TaNbSeSTe2 in P3m1, No. 156 by optB88-vdW => density of states within about 0.4 eV of the Fermi level 0.748 states/eV per atom
Si3CGe2 in I-4m2, No. 119, N_C, 1 in 5 by GFN1-xTB (tight binding) => density of states within about 0.4 eV of the Fermi level 0.188 states/eV per atom
PtCuAl4 in Cmme, No. 67 by r2SCAN => density of states within about 0.4 eV of the Fermi level 0.375 states/eV per atom
ZrTiNO in R3m, Nb substituting for Ti, 14.3% Nb by PBEsol => density of states within about 0.4 eV of the Fermi level 0.393 states/eV per atom
ordered SnS1.25Te0.75 in Cm, No. 8, Al_Sn (site 4 of 4), 25% Al by LDA => density of states within about 0.4 eV of the Fermi level 0.370 states/eV per atom
hafnium(III) nitride (HfN) in P6_3/mmc, No. 194, v_Hf⁰, 36-atom cell by PBE => density of states within about 0.4 eV of the Fermi level 0.240 states/eV per atom
pyrite-type gold diantimonide, Sb_Au⁰, 24-atom cell by r2SCAN => density of states within about 0.4 eV of the Fermi level 0.360 states/eV per atom
PtMoSe3Te in P3m1, No. 156, I_Te, 1 in 4 by r2SCAN+rVV10 => density of states within about 0.4 eV of the Fermi level 0.491 states/eV per atom
hexagonal rhenium diboride by r2SCAN => density of states within about 0.4 eV of the Fermi level 0.208 states/eV per atom
Fe4Mn2CoPt in P4/mmm, No. 123 by r2SCAN => density of states within about 0.4 eV of the Fermi level 0.712 states/eV per atom, spin polarisation near the Fermi level -59.92 %, largest spin moment on one atom 3.328 μB
Si3GeC2 in P21 by TPSS => density of states within about 0.4 eV of the Fermi level 0.182 states/eV per atom
TaW2Mo2N5 in P3m1, neutral W vacancy (site 1 of 2), 40-atom cell by PBE => density of states within about 0.4 eV of the Fermi level 0.401 states/eV per atom